DFT results

Q: What does RPBE ΔSCF on r²SCAN+rVV10 geometries give for a surface Al atom (bonded to 6 Ru and 3 Al, and to Cl of the adsorbate; level with the adsorbate-free surface's top heavy atom) beside reacted HfCl4 (split into Cl3Hf (on Al and Ru) and Cl (on Al and Ru)) on clean (110) surface of RuAl (coverage 1.00 per nm²) (remark: its lab check passed, but had no case like this; its calibration, in a metal, may not carry over; other products may be lower)?
A: The EB(Al 2p3/2) (EF = 0, calibrated to one experimental line) is 72.48 eV.

Task: estimate the HSE06 on r²SCAN+rVV10 geometries result for a free-standing (001) film of 8 cation layers cut from polar orthorhombic (Pca21) Hf0.5Zr0.5O2 (polar axis c, Hf and Zr in alternate planes, with 2 H2O taken up on each face per 26 Å² cell, faces named by its polarization as cut) (remark: not checked against measurements; the film left that phase as it relaxed, and what it became depends on the search; sensitive to the arrangement of H; the k-mesh can miss a band edge).
Answer: IE (positive polar face) 5.71 eV, ionization energy of the negative polar surface 5.71 eV, EA of the positively polarized surface 0.66 eV, χ (P⁻ surface) 0.66 eV and calculated Eg (counting any surface states) 5.05 eV

Q: What does B3LYP-D4/C-PCM give for the first intermediate in the cleavage of the Ga–P bond of the GaP cluster model Ga(OH)2(H2O)-PH2 by HF in aqueous solution (no further explicit waters, etchant at 1 mol/L, a path on which the metal first binds the new group; at this point: with the bond whole and a new group other than water on the metal)?
A: The Ga-P bond distance (bond to the leaving group) is 2.324 Å, the Ga–F bond distance (new bond) is 1.837 Å and the bond angle between the newly attached and departing groups is 116 degrees.

Q: What does CCSD(T)//ωB97X-D3(BJ) give for the dissociative attachment of a free electron to GeH2Cl (gas phase, products GeHCl⁻ and H) (remark: not checked against measurements)?
A: The reaction threshold energy from thermochemistry at 0 K is 0.63 eV.